## Li3Sc(BO3)2 (space group #14)
r²SCAN results
bulk over shear modulus: 1.84
longitudinal sound speed: 8.03 km/s
transverse sound speed: 4.51 km/s
mean sound speed: 5.02 km/s
Debye temperature: 703 K
minimum lattice thermal conductivity: 2.1 W/(m K)

## Eu2(C2O4)(HPO3)2·4H2O (space group #2)
r²SCAN results
bulk over shear modulus: 1.96
longitudinal sound speed: 4.67 km/s
transverse sound speed: 2.57 km/s
mean sound speed: 2.87 km/s
Debye temperature: 386 K
minimum lattice thermal conductivity: 1.1 W/(m K)

## Mg4IrAg (space group #12)
r²SCAN results
remark: metallic, and in good metals electrons carry most of the heat
bulk over shear modulus: 1.78
longitudinal sound speed: 4.32 km/s
transverse sound speed: 2.45 km/s
mean sound speed: 2.72 km/s
Debye temperature: 309 K
minimum lattice thermal conductivity: 0.75 W/(m K)

## Sr4V4O11 (space group #6)
r2SCAN+U results
bulk over shear modulus: 1.81
longitudinal sound speed: 6.96 km/s
transverse sound speed: 3.93 km/s
mean sound speed: 4.37 km/s
Debye temperature: 561 K
minimum lattice thermal conductivity: 1.5 W/(m K)